Computed values

At the r2SCAN+rVV10 level, Dy₂Pd₃Sb₄ [P4mm, No. 99] (no spin) (remark: 4f levels left out) shows a calculated band gap of 0.00 eV.
At the r²SCAN level, Nb4Si3 [I4/mcm] shows a density of 6.21 g/cm³, an energy above competing phases of 321 meV/atom, a cohesive energy of 6.06 eV/atom and a states at Fermi level of 0.49 per eV per atom.
According to r²SCAN, AlLa₃NiS₇ [P6₃, No. 173] has a largest atomic moment of 1.39 μB, a magnetisation of 0.00 T and a lead of parallel spins over the best other order of -31 meV per magnetic atom.
According to r²SCAN, LiMn2CuAs2 [P4/nmm] has an energy of formation of -0.46 eV per atom.
According to r2SCAN+U, PtAu2CrO6 [Pn-3] (remark: the magnetic order is undecided) has a net moment of 0.00 μB per atom.
According to r2SCAN+rVV10, LaGeP2 [P-1] (no spin) has a density of 4.99 g/cm³, a cohesive energy of 4.69 eV/atom and a states at Fermi level of 0.271 per eV per atom.
At the r2SCAN+U level, IrNi₂O₅ [C2/c, No. 15] shows a net moment of 0.26 μB per atom.
At the r²SCAN level, AgSiZr₂ [I4/mcm, No. 140] shows an energy of formation of -0.39 eV per atom.
According to r2SCAN+rVV10, AlGa₂SbTe₆ [P1, No. 1] has a volume of 32.5 Å³ per atom.
At the r²SCAN level, a C₂CoTa₄(130) slab [Cmcm, No. 63] shows a work function of 4.42 eV.
At the r²SCAN level, BaFeMnS₄ [C2/m, No. 12] shows a density of 3.63 g/cm³, an energy above competing phases of 307 meV/atom and a cohesive energy of 4.08 eV/atom.
At the r²SCAN level, CaScCF [P4/nmm] shows a volume of 18.8 Å³ per atom.
According to r2SCAN+rVV10, Cl₃PbRb [P6₃/mmc, No. 194] has a net moment of 0.00 μB per atom.
According to r²SCAN, Ge₃LaSc₂ [C2/m, No. 12] has a net moment of 0.00 μB per atom.
At the r²SCAN level, F₄O₃TaV [Cc, No. 9] shows a bulk modulus of 12 GPa.
At the r²SCAN level, an AlBaO₆SrTa(110) slab [F-43m, No. 216] shows a surface energy of 1.39 J/m².
According to r²SCAN, AlO₆RuSr₂ [Fm-3m, No. 225] has a shear modulus of 115 GPa and a Young's modulus of 287 GPa.
At the PBEsol level, a BeCo₂(101) slab [I4/mcm, No. 140] shows a work function of 4.72 eV.
According to r2SCAN+rVV10, HfMoSnTe₆ [P-3, No. 147] (no spin) has a density of 7.05 g/cm³, a cohesive energy of 3.93 eV/atom and a states at Fermi level of 0.135 per eV per atom.
At the r2SCAN+rVV10 level, Mo3S7 [C2] shows an energy of formation of -0.88 eV per atom.
At the r²SCAN level, Ca2Y2O5 [P-1] shows a volume of 15.3 Å³ per atom.
According to r²SCAN, Ca5As8 [C2/m] has a net moment of 0.00 μB per atom.
At the r²SCAN level, Au₂MoO₆Ru [Pc, No. 7] shows a net moment of 0.00 μB per atom.
According to HSE06, Ag4Hg3Sn2Se9 [P1] has a calculated least direct gap of 1.00 eV and a calculated band gap with spin-orbit coupling of 0.95 eV.